Calculated properties

Crystal & Space group & Functional & Remark & Formation energy [eV atom⁻¹] \\
\hline
ordered In$_{0.2}$Ga$_{0.8}$N & I$\bar{4}$, #82 & PBEsol+D3 & doubtful: it includes the strain energy of another functional's geometry & -0.67 \\
FeK$_{2}$GeTe$_{4}$ & I$\bar{4}$2m, #121 & PET-OMat-S (machine-learned potential) & - & -0.44 \\